{"compound": "HfMoN2", "space_group": "P-6m2", "system": "(11-20) surface, 4.5 Å film", "method": "DFT (PBE)", "workfunction [eV]": 3.7}
{"compound": "NaLiCu₂TiSe₄", "space_group": "P4̄2m, #111", "method": "DFT (PBE)", "formation energy [eV per atom]": -0.9}
{"compound": "Sr₂Pd₂In", "space_group": "P1̄, #2", "system": "Sn at the In position, 1/6 substitution", "method": "PET-MAD-S 1.6 (machine-learned potential)", "substitution energy E_sub [eV]": -0.3}
{"compound": "NiFe", "space_group": "P-6m2", "method": "DFT (PBEsol)", "average band velocity magnitude at EF [10⁵ m/s]": 3.159, "DOS spin polarization near EF [%]": -41.84, "highest spin moment of any atom [μB]": 2.333, "observed": "Fe0.5Ni0.5 (alloy, Fm-3m): ordered moment = 2.54 μB (single crystal, for Fe, 300 K, disordered, neutron scattering)"}
{"compound": "Ag2CeYSe4", "space_group": "C2/m", "method": "DFT (PBEsol)", "highest spin moment of any atom [μB]": 0.938}
{"compound": "lanthanum silver oxysulfide", "space_group": "P4/nmm, #129", "method": "PW91", "computed max. energy gap near EF [eV]": 1.534, "computed ε(lowest unoccupied) − ε(highest occupied) [eV]": 1.534}
{"compound": "hexagonal Ni₃Sn(0001) surface", "system": "4.2 Å slab", "method": "DFT-LDA", "workfunction [eV]": 4.8}
{"compound": "NbMoSe₂S₂", "space_group": "P6̄m2, #187", "system": "Bi at the S position, 5.56% Bi doping", "method": "r2SCAN+D3(BJ)-ATM", "electronic density of states near the Fermi level (within about 0.4 eV) [states/eV per atom]": 0.381}
{"compound": "kappa-phase Hf₉W₄S", "system": "neutral Hf on the W site (next to 6 Hf and 6 W), supercell of 28 atoms", "method": "DFT (PBEsol)", "electronic density of states near the Fermi level (within about 0.4 eV) [states/eV per atom]": 0.835}
{"compound": "Sr3VRuO7", "space_group": "I4mm", "method": "r2SCAN meta-GGA", "electronic density of states near the Fermi level (within about 0.4 eV) [states/eV per atom]": 0.228, "DOS spin polarization near EF [%]": 9.63, "highest spin moment of any atom [μB]": 0.932}
{"compound": "ZrO2", "space_group": "P42/nmc", "system": "(100) surface, 5.4 Å film", "method": "MACE-MPA-0+D3(BJ) (machine-learned potential)", "surface energy σ [J m⁻²]": 1.8, "observed": "ZrO2 (tetragonal, P42/nmc): mean surface energy = 0.9 J/m² (powder, nanostructure, surface enthalpy, nanocrystalline, area from XRD crystallite size, oxide melt solution calorimetry)"}
{"compound": "ruthenium diboride", "space_group": "Pmmn, #59", "system": "neutral B vacancy, in the boron-rich limit, using a cell of 24 atoms", "method": "DFT (PBEsol)", "formation enthalpy [eV]": 1.3}